Simulation summary

r2SCAN+rVV10 with HSE06 band edges run on cubic AgBr(100)/hexagonal WSe2(0001), coincidence cell 2 finished: valence offset (film less substrate) = -0.492 eV, conduction offset (film less substrate) = 0.0371 eV
r2SCAN+rVV10 with HSE06 band edges run on Fm-3m KH(100) on P4mm BaTiO3(100) finished: valence offset (film less substrate) = 0.525 eV, conduction offset (film less substrate) = 1.75 eV
r2SCAN+rVV10 with HSE06 band edges run on cubic Mo(100) on hexagonal GaN(10-10) (remark: this method failed a lab check: a barrier's change between two metals on one substrate) finished: electron barrier = 1.16 eV, hole barrier = 2.04 eV
r2SCAN+rVV10 run on P4/nmm ZrSiS(001) on I4/mcm TlInTe2(100), fit 2 (remark: this method failed a lab check: work of separation) finished: work of separation = 0.266 J/m²
r2SCAN+rVV10 run on orthorhombic PtO2(110)/cubic ZnTe(100) interface, coincidence cell 2 finished: work of separation = 1.91 J/m², shortest distance across = 1.99 Å, interface dipole = 1.90 eV
r2SCAN+rVV10 run on rhombohedral CaCO3(10-14)/rhombohedral KNdS2(10-11) interface finished: work of separation = 0.568 J/m², shortest distance across = 2.51 Å, interface dipole = 0.0606 eV
r2SCAN+rVV10 run on Al(001) on AlF3(11−20) (rhombohedral trifluoride structure) (remark: this method failed a lab check: a work of adhesion's change between two substrates) finished: work of separation = 0.170 J/m², work of adhesion (at most twice the metal's surface energy) = 0.174 J/m², contact angle = 149 degrees
r2SCAN+rVV10 run on SnO2-terminated BaSnO3(001) (cubic perovskite type) with a CuZn(110) overlayer (remark: this method failed a lab check: a work of adhesion's change between two substrates) finished: work of separation = 1.52 J/m², work of adhesion (at most twice the metal's surface energy) = 1.52 J/m², contact angle = 93.4 degrees